At the LAK on r2SCAN geometries level, an O atom (bonded to 1 In and 2 Ga at 1.93 to 2.04 Å) in a-InGaO (In:Ga = 3:1) (undefected host, quenched structure no. 5) (remark: such values missed their lab check; a learned potential made the glass) shows a ¹⁷O quadrupolar coupling constant C_Q of 4.83 MHz. According to r2SCAN+rVV10, a 5-layer stack of InSe in AbbA BccB AbbA CaaC AbbA stacking (bottom-up stacking notation, uppercase anions) (remark: not checked against measurements) has a VBM vs. upper vacuum level (at 0.09 of Γ→M) of -5.673 eV, a share of the VBM partial charge density in layer 1 from the bottom of 10 %, a share of the VBM partial charge density in layer 2 from the bottom of 23 %, a share of the VBM partial charge density in layer 3 from the bottom of 31 %, a share of the VBM partial charge density in layer 4 from the bottom of 25 % and a share of the VBM partial charge density in layer 5 from the bottom of 10 %. According to DFT (r2SCAN), a Ga atom (bonded to 5 O; to 6 O without the defect; 2.34 Å from the defect) at an O vacancy holding one H (charge -1; as H on metal; the missing O was bonded to 2 In, 1 Ga and 1 Zn; nearest metals In at 1.8 Å, Zn at 1.9 Å, Ga at 2.3 Å, In at 2.6 Å and Zn at 3.0 Å) in non-crystalline InGaZnO$_4$ (remark: not checked against measurements; a learned potential made the glass; it may ionize in a larger cell; metals trap two of the electrons, and in HSE06 such forms are almost never as stable as charge +1; without the cell's charged background, about 0.2 eV higher per unit of positive charge; with the core hole its sign may differ) has a Ga 1s BE shift (initial state only) vs. mean Ga BE of the defect-free film of -0.21 eV and a Ga 1s BE shift (initial state only, same atom, defective minus pristine) of 0.25 eV. According to TASK on r2SCAN geometries, BAs (F-43m) with Ge on 6.25% of the B sites (2.3×10²¹ cm⁻³) (periodic array of neutral dopants, at the undoped r2SCAN lattice, no spin-orbit coupling) (remark: not checked against measurements; the Fermi level is uncertain) has an E$_F$ − E$_{CBM}$ of 0.462 eV. According to PBE0-D3(BJ)//ωB97X-D3(BJ), the gas-phase dissociative electron attachment e⁻ + SbH(tBu)2 → Sb(tBu)2 + H⁻ (remark: not checked against measurements) has a thermochemical threshold at 0 K of 2.16 eV. According to HSE06-D3(BJ)//r2SCAN+rVV10 with a ωB97M-V cluster correction, the reaction Sn-O-H* + InMe3 → Sn-O-InMe2* + CH4 (next cycle's ligand exchange; following O-H* + SnCl4 → O-SnCl3* + HCl and then O-SnCl3* + H2O → O-SnCl2(OH)* + HCl and then O-SnCl2(OH)* + H2O → O-SnCl(OH)2* + HCl and then O-SnCl(OH)2* + H2O → O-Sn(OH)3* + HCl; the grafted Sn is bonded to one O and one OH of the surface) on low-cristobalite SiO$_2$(101) carrying 4.9 single (Q³) SiOH groups per 100 Å² (simulation box cross-sectional area: 1.63 nm2) (remark: not checked against measurements; the starting surface has a lower form) has a reactant adsorption energy (negative if bound) of -1.05 eV. According to r2SCAN+rVV10, (In, P) co-doped TiO$_2$ in the α-PbO$_2$ structure (1 In and 1 P on Ti sites per 16 f.u.) (most stable of the configurations tested, unstressed) (remark: this method missed its lab check; these methods wrongly put other TiO2 phases below rutile; the α-PbO2-type cell's phonons weren't tested) has a relative phase energy E − E(rutile) of -38.9 meV per formula unit. At the r2SCAN ΔSCF on r2SCAN+rVV10 geometries level, a C atom (bonded to 3 H and N; one of 2 alike) of intact adsorbed SiH3(NMe2) on half-monolayer (2×1) phase of O in triply coordinated sites on Mo(110) (surface concentration Γ = 0.89 nm⁻²) (remark: its lab check passed, but had no case like this; at best metastable, as a reacted form is lower; the hole is probably overscreened in this small cell) shows an E$_B$(C 1s) (E$_F$ = 0, calibrated to one experimental line) of 285.73 eV.